| formula | symmetry | case | method | remark | result |
|---|---|---|---|---|---|
| aqueous cleavage of the Si-O bond of Si(OH)2-O in the ring Si(OH)2O(SiH2O) (a cluster model of strained SiO2) by F⁻ | - | 1 M etchant, 3 more waters treated explicitly, associative channel | PBE0-D3(BJ)/SMD//B3LYP-D4 | this method missed its lab check | G(reactant complex) − G(separated reactants) at 25 °C 2.7 kJ/mol; ΔG_TS1 relative to the sum of the isolated reactants (Si–F bond making, T = 25 °C) 25.9 kJ/mol; ΔG(INT) vs. separated reactants (adduct, 25 °C) -27.1 kJ/mol; Gibbs energy of the Si–O cleavage transition state (TS2) at 25 °C measured from the reactants at infinite separation -26.0 kJ/mol; G_rel of the product complex (25 °C, reference: infinitely separated reactants) -76.2 kJ/mol |
| the reaction SiF2CH3* → CH3* + SiF2* on Ru(0001) | - | - | RPBE//rev-vdW-DF2 | not checked against measurements | reaction energy E_rxn, non-interacting separate adsorbates -0.14 eV |
| interstitial La in organosilicate glass (SiCOH) with a CH3/Si ratio of 2/3 | - | q = +2, midgap Fermi level, mean over the most stable site in each supercell | PBEsol on r²SCAN geometries | not checked against measurements; the glass is a bond-switching model | solution energy relative to bulk La 0.90 eV; solution energy relative to a free lanthanum atom -3.85 eV |
| methylated amorphous SiO₂ as a model for SiOCH, with 2.8 Si–CH₃ nm⁻² and 1.4 OH nm⁻² | - | reaction O-H* + Ru(EtCp)2 → O-Ru(EtCp)* + EtCpH (Ru(EtCp)2 = bis(ethylcyclopentadienyl)ruthenium) at a full inhibitor layer of butyl(dimethylamino)dimethylsilane (bound by SiMe2(nBu)(NMe2) + H* → SiC6H15* + C2H7N; 0.7 per nm²), supercell area of 1.45 nm² | rev-vdW-DF2//r²SCAN+rVV10 | not checked against measurements; one patch of a glass that a learned potential made; the slab may have a lower form | ΔE_TS (vs. separated reactants) 2.04 eV; energy barrier with respect to the adsorbed state 2.68 eV; ΔE_TS, inhibited minus uninhibited surface, each at its best site 0.84 eV; reaction energy from the separated reactants to the adsorbed products 1.17 eV; reaction energy between isolated reactants and isolated products 2.75 eV |
| β-Si₃N₄(0001) covered with NH₂ (6.0 nm⁻²) and NH (6.0 nm⁻²) | - | band of the antisymmetric N-H stretch of weakly hydrogen-bonded NH2 bonded to Si (one mode per cell) at the reacting site after the step N-MoCl4* + NH3 → N-MoCl3(NH2)* + HCl (earlier: MoCl5 binds at N-H and loses Cl as HCl; one surface proton had also moved), simulation cell of 1.5 nm² | r²SCAN+rVV10 | such values missed their lab check in r2SCAN+rVV10; the product may have lower forms | harmonic frequency 3568 cm^-1; vibrational wavenumber in the harmonic approximation with hydrogen exchanged for deuterium 2628 cm^-1 |
| reaction Ir(acac)(CO)2(g) + 2 AlCl3(g) + 2 H2(g) → IrAl(s) + Al(acac)Cl2(g) + 2 CO(g) + 4 HCl(g) | - | acac: acetylacetonate | r²SCAN+rVV10//rev-vdW-DF2 | this method missed its lab check, putting depositions too far uphill | reaction energy (electronic) 0.91 eV; Gibbs reaction energy at 200 °C, all gases at 1 bar each -0.45 eV; Gibbs reaction energy at 300 °C, all gases at 1 bar each -0.72 eV; Gibbs reaction energy at 400 °C, all gases at 1 bar each -0.99 eV |
| cobalt-doped ZrO₂ in the polar Pca2_1 phase, Co on 3.12% of cation sites with compensating V_O on 1.56% of O sites | - | zero stress, one Zr₃₁CoO₆₃ special quasirandom structure (SQS) | r²SCAN+rVV10 | not checked against measurements | average ion-clamped dielectric constant ε_∞ 5.04 |
| melt-quenched amorphous InGaZnO₄ (quench rate 270 K/ps) | - | O atom (bonded to 2 In and 3 Zn at 2.08 to 2.33 Å), defect-free quenched configuration #4 | LAK on r²SCAN geometries | such values missed their lab check; a learned potential made the glass | nuclear quadrupole coupling constant C_Q of ¹⁷O 2.07 MHz |
| gaseous pyridine | - | C atom (bonded to H and 2 C; the lower in binding energy of 2 such; one of 2 alike), one molecule in free space | PBEsol ΔSCF on r²SCAN+rVV10 geometries | - | binding energy E_b of the carbon 1s level with respect to the vacuum level on a scale anchored to one measured peak 290.81 eV; C 1s chemical shift referenced to the carbon atom bonded to 4 H in the free CH₄ molecule -0.03 eV |
| near-interface Ga dangling bond with three N back-bonds at SiO₂ on both polar faces of GaN | - | 0.7 Å into the GaN from interface 1, the Ga face, (0001), of GaN against SiO2, total charge 0, reaction: Ga-H + H′2 → Ga-H′ + HH′ | RPBE | one path at one site in one model; an end point may not be fully relaxed; the path dips below its end; not checked against measurements | reaction energy, ΔE -0.51 eV |
| RhF₅ on Si-terminated RhSi(011) in the MnP structure, indexed with b < a < c | - | - | rev-vdW-DF2 | - | change in zero-point energy upon adsorption 0.01 eV; net atoms-in-molecules (AIM) charge of the adsorbate -2.05 e; adsorption-induced work function shift Δφ for a surface area of 1.58 nm² per adsorbate 1.26 eV; highest harmonic vibrational frequency of the adsorbate 552 cm^-1 |
| zinc blende boron monophosphide | - | N-for-P substitution (N(P)), neutral charge state | PBEsol (partly with r²SCAN force constants) + T-matrix and Boltzmann transport | the same calculation in r2SCAN missed its lab check | concentration of defects at which the phonon thermal conductivity at room temperature falls by 10% 2.7e+19 per cm³; concentration of defects at which the phonon thermal conductivity at room temperature falls by 50% 4.5e+20 per cm³ |
| rock salt magnesium monoxide | - | vacancy-mediated Cl diffusion on the O sublattice, path: the lowest for long-range travel, charge +3 | r2SCAN meta-GGA | a rival form or path lies close; an unconfirmed saddle; not checked against measurements | energy barrier to migration with the cell volume changed hydrostatically by -1.5% 2.267 eV; energy barrier to migration with the cell volume changed hydrostatically by +1.5% 2.114 eV; migration energy at -2% biaxial strain in the (001) plane for the most favorable orientation 2.256 eV; migration energy at +2% biaxial strain in the (001) plane for the most favorable orientation 1.983 eV; E_m under [110] uniaxial stress at -1% strain (most favourable orientation) 2.147 eV; E_m under [110] uniaxial stress at +1% strain (most favourable orientation) 2.050 eV |
| zinc blende indium monophosphide | F-43m, No. 216 | Ti-for-In substitution (Ti(In)) | r²SCAN+rVV10 | - | number of unpaired electrons in the +1 charge state 0.0; number of unpaired electrons in the 0 charge state 1; local magnetic moment on the Ti atom in charge state 0, within its PAW sphere 0.82 μB |
| amorphous Ga-Zn-O with Ga:Zn = 1:2 | - | O atom (bonded to 2 Ga and 1 Zn; 3.35 Å from the defect) at interstitial H (charge -1; as H on metal; nearest metals Zn at 1.7 Å, Zn at 1.7 Å, Zn at 2.6 Å, Ga at 2.6 Å and Zn at 3.4 Å) | LAK on r²SCAN geometries | such values missed their lab check; a learned potential made the glass; usually not the lowest form at this charge | nuclear quadrupole coupling constant C_Q of ¹⁷O 5.38 MHz |
| (100)-oriented β-ZrF₄ surface | - | reaction Zr(C2H5)* + F* + Zn(C2H5)2(g) → Zr(C2H5)2* + ZnF(C2H5)(g) at a top Zr atom (originally bonded to 6 F), cell area 1.54 nm² | rev-vdW-DF2//r²SCAN+rVV10 | not checked against measurements | ΔE of ligand uptake 1.49 eV |